Computed values

DFT (PBEsol) run on perovskite BaTiO3:Si (1 Si_Ti per 8 f.u.), stress-free, space group Cm, pseudocubic axes a ≤ b ≤ c (remark: not checked against measurements; functionals give different space groups; includes local shifts around the defects) finished: mean polar displacement of Ti along a = 0.059 Å, mean polar displacement of Ti along b = 0.059 Å, mean polar displacement of Ti along c = 0.154 Å
r2SCAN+rVV10 run on tetragonal (P42/nmc) Hf0.5Zr0.5O2 with Sn on 6.25% of the cation sites and uncompensated vacancies on 3.12% of the O sites, stress-free, one quasi-random Hf15Zr15Sn2O62 cell (remark: this method missed its lab check) finished: energy relative to the polar Pca21 phase = 29.1 meV per formula unit
DFT (r2SCAN) run on amorphous indium gallium zinc oxide with an atomic ratio of In:Ga:Zn = 10:1:1, O atom (neighbours In at 2.17 Å (which has 5 O), In at 2.18 Å (7 O), In at 2.23 Å (5 O), In at 2.32 Å (6 O); 2.79 Å from the defect) at an O vacancy holding one H (charge +1; as H on metal; the missing O was bonded to 3 In; nearest metals In at 2.1 Å, In at 2.2 Å, In at 2.3 Å, In at 3.5 Å and In at 3.8 Å) (remark: not checked against measurements; a learned potential made the glass; without the cell's charged background, about 0.2 eV higher per unit of positive charge; with the core hole its sign may differ) finished: initial-state O 1s binding-energy shift (relative to its element's mean in the defect-free film) = 0.32 eV, initial-state O 1s binding-energy shift (relative to the same atom without the defect) = 0.40 eV
harmonic transition-state theory on RPBE//rev-vdW-DF2 run on reaction Mo((CH3)3CN)2(N(CH3)2)(NH3)* → Mo((CH3)3CN)2(N(CH3)2)* + NH3* on Mo/N-terminated β-Mo2N(001) (remark: the program warned about an electronic state; the barrier may be too low, as DFT didn't follow the whole path) finished: log10 of the forward rate constant in s⁻¹ (200 °C) = 10.3, log10 of the forward rate constant in s⁻¹ (300 °C) = 10.6, log10 of the forward rate constant in s⁻¹ (400 °C) = 10.9, log10 of the backward rate constant in s⁻¹ (300 °C, per site at unit coverages) = 2.6
harmonic transition-state theory on rev-vdW-DF2 run on reaction WH2Cp2* + O* → WH2(cyclo[CCHCHCHCH])(Cp)* + OH* on W(110) (remark: this method missed its lab check on barriers; the barrier may be far too high, as the path may not begin at the reactant's lowest pose) finished: log10 of the forward rate constant in s⁻¹ (200 °C, per site at unit coverages) = -5.4, log10 of the forward rate constant in s⁻¹ (300 °C, per site at unit coverages) = -2.1, log10 of the forward rate constant in s⁻¹ (400 °C, per site at unit coverages) = 0.2, log10 of the backward rate constant in s⁻¹ (300 °C, per site at unit coverages) = 2.0
RPBE + defect scattering theory run on NiSi (nickel monosilicide) (space group #62), H(i) defect (remark: not checked against measurements) finished: residual resistivity in the dilute limit (averaged over directions) = 0.732 μΩ cm per at.%
PBEsol on r2SCAN+rVV10 geometries run on perovskite TbScO3, stress-free, space group Pnma, pseudocubic axes a ≤ b ≤ c (remark: not checked against measurements) finished: mean Born effective charge of Tb along a = 4.02 e, mean Born effective charge of Tb along b = 4.02 e, mean Born effective charge of Tb along c = 3.48 e, mean Born effective charge of Sc along a = 4.09 e, mean Born effective charge of Sc along b = 4.09 e, mean Born effective charge of Sc along c = 3.92 e
ωB97M-V//PBE0-D3(BJ) run on gas-phase reaction As(NMe2) → As + NMe2 (remark: not checked against measurements; spin-contaminated; a ground state's spin is unsure) finished: bond dissociation enthalpy at 298 K = 214.1 kJ/mol, Gibbs energy of reaction at 298 K and 1 bar = 172 kJ/mol, Gibbs energy of reaction at 500 K and 1 bar = 144 kJ/mol, Gibbs energy of reaction at 700 K and 1 bar = 116 kJ/mol
DFT (r2SCAN) run on N vacancy near the interface of Si3N4 on polar GaN surfaces, 5.1 Å into the amorphous Si3N4 from interface 1, the Ga face, (0001), of GaN against Si3N4, at a site bonded to 3 Si (remark: one site in one model; includes a wider rearrangement of the stack; the same calculation in HSE06 missed its lab check) finished: transition level above valence band of GaN (+1/0) = 1.95 eV
r2SCAN+rVV10 run on MeSO3H adsorbed on amorphous Al2O3 with 7.2 OH per nm², coverage 0.90 per nm², intact (remark: one small patch, and a learned potential made the glass; the surface is metastable, as it has a lower form; at best metastable, as a reacted form is lower in r2SCAN+rVV10) finished: net Bader charge on the adsorbate = -0.10 e, vacuum level shift on adsorption = -0.01 eV
optB88-vdW on rev-vdW-DF2 geometries run on clean monoclinic HfO2(001), ordered monolayer of the phosphonic acid C11H25O4P (R-PO(OH)2 → RPO3H* + H*, R = 11-hydroxyundecyl, H* on a surface anion), 3.79 molecules per nm², 1 per cell (remark: not checked against measurements; includes a rearrangement of the surface) finished: reaction energy per molecule (from the uncoated surface and the gas, negative if favourable) = -4.89 eV
DFT (PBEsol) run on Al3Sc (scandium trialuminide) (space group #221), randomly distributed C interstitials, 5.8 per 100 lattice sites finished: density = 3.08 g/cm³, volume change from the perfect crystal with as many sites (uncertain by 0.5 points or more) = 2.4 %
r2SCAN+rVV10 run on lone Ca atom on free-standing defective graphene with a two-atom vacancy, at the transition state for passing through finished: distance from the sheet's mid-plane = 0.00 Å, Bader charge of Ca = 1.35 e, Hirshfeld moment of Ca = 0.00 μB, net spin moment = 0 μB, shortest Ca-C distance = 2.17 Å, deformation energy of the sheet = 4.04 eV
PBEsol on rescaled r2SCAN geometries run on Mo3Si (space group Pm-3n), free-standing 0.43 nm thick (100) film, 3 atomic layers, both faces Mo/Si-terminated, 300 K, current along the more conductive in-plane <100> axis (remark: not checked against measurements) finished: ballistic conductance per width (Fermi level shifted by -0.2 eV) = 5.61 G₀/nm, ballistic conductance per width (Fermi level shifted by -0.1 eV) = 5.78 G₀/nm, ballistic conductance per width (Fermi level shifted by +0.1 eV) = 5.14 G₀/nm, ballistic conductance per width (Fermi level shifted by +0.2 eV) = 5.17 G₀/nm
harmonic transition-state theory on RPBE//rev-vdW-DF2 run on reaction NH3* → NH2* + H* on Ru(0001) precovered with 1.9 chd per nm², 1.59 nm² cell, chd: 1,3-cyclohexadiene finished: log10 of the forward rate constant in s⁻¹ (200 °C) = 2.3, log10 of the forward rate constant in s⁻¹ (300 °C) = 4.2, log10 of the forward rate constant in s⁻¹ (400 °C) = 5.6, log10 of the backward rate constant in s⁻¹ (300 °C, per site at unit coverages) = 1.2
RPBE//r2SCAN+rVV10 run on Cu(111) carrying one adatom, reaction Cu* + H(Me2amd)(g) → Cu(Me2amd)(g) + 0.5 H2(g) (Me2amd = N,N'-dimethylacetamidinate) at the added Cu atom (originally bonded to 3 Cu), 1.37 nm² cell (remark: not checked against measurements) finished: overall reaction energy per atom removed = 1.91 eV
DD-r2SCAN run on HfZrO4 (HZO) (space group #7), Zn(Hf) defect, an ordered alloy, in its lowest form at each charge (remark: a doubtful state; not checked against measurements) finished: lowest principal value of the elastic dipole (positive if it expands the crystal) (charge 0) = -1.0 eV, middle principal value of the elastic dipole (positive if it expands the crystal) (charge 0) = 6.3 eV, highest principal value of the elastic dipole (positive if it expands the crystal) (charge 0) = 11.8 eV
harmonic transition-state theory on r2SCAN+rVV10//rev-vdW-DF2 run on hydrogen transfer from adsorbed SiHN(C(CH3)(NCH3))(CH3) to the Si-terminated (011) face of IrSi (axis order b < a < c) to form SiN(C(CH3)(NCH3))(CH3)* + H* (remark: the same calculation in rev-vdW-DF2 missed its lab check on barriers) finished: log10 of the forward rate constant in s⁻¹ (200 °C) = 6.5, log10 of the forward rate constant in s⁻¹ (300 °C) = 7.6, log10 of the forward rate constant in s⁻¹ (400 °C) = 8.4, log10 of the backward rate constant in s⁻¹ (300 °C, per site at unit coverages) = 6.5
DFT (r2SCAN) run on amorphous indium gallium zinc oxide with an atomic ratio of In:Ga:Zn = 1:3:6, Ga atom (bonded to 4 O; 2.83 Å from the defect) at interstitial H (charge -1; as a hydroxyl; nearest metals Zn at 2.5 Å, Zn at 2.6 Å, Zn at 2.7 Å, Ga at 2.8 Å and Ga at 2.8 Å) (remark: such values missed their lab check; a learned potential made the glass; metals trap two of the electrons, and in HSE06 such forms are almost never as stable as charge +1) finished: quadrupole coupling C_Q of ⁷¹Ga = 11.3 MHz, field-gradient asymmetry η = 0.68
rev-vdW-DF2 on r2SCAN+rVV10 geometries run on one Sb atom on free-standing monolayer 1T-SnS2 with two S vacancies, one in each face and as close as they can be (remark: the same calculation in r2SCAN+rVV10 missed its lab check) finished: binding energy (at its deepest site, against the free atom, positive if bound) = 2.49 eV, energy relative to the free atom (at the transition state for passing through) = -0.54 eV, energy relative to an adatom on the pristine sheet (at its deepest site) = -1.15 eV, energy relative to an adatom on the pristine sheet (at the transition state for passing through) = 0.80 eV
r2SCAN+rVV10 run on freestanding (100)-oriented rutile GeO2 (P42/mnm) film 10 cation layers thick, bare (remark: not checked against measurements) finished: surface stress along the cell's 2.88 Å edge (positive if tensile) = 5.92 N/m, surface stress perpendicular to the cell's 2.88 Å edge (positive if tensile) = -0.87 N/m, magnitude of the shear surface stress along the cell's 2.88 Å edge = 0.00 N/m
PBEsol + Landauer transport run on Co on the Ni site at the Σ3 (112)[1-10] symmetric tilt grain boundary of CsCl-type NiAl, 4.98 solute atoms per nm² (remark: the same calculation in r2SCAN missed its lab check on pure metals' clean boundaries; the solute hardly binds there; the solute's site lies off the boundary plane; what a magnetic solute adds depends strongly on the functional; the functionals differ on the solute's moment; may not be converged; its magnetic state is unsure) finished: specific resistance of one spin channel alone (spin up) = 0.931 fΩ m², specific resistance of one spin channel alone (spin down) = 0.931 fΩ m²
rev-vdW-DF2 run on Zn(dmap) adsorbed on Ni(111), dmap: 1-dimethylamino-2-propoxide (remark: this method missed its lab check) finished: formation energy (against Zn(s), CH4(g), H2O(g), NH3(g) and H2(g)) = 2.78 eV
r2SCAN+rVV10 run on Si substituting for Al at the 180° domain wall on (11-20) in wurtzite AlN, the armchair inversion boundary, charge +1, one defect per 107 Å² of wall, wall moving held flat (remark: not checked against measurements) finished: barrier for the same area of wall without the defect = 2.042 eV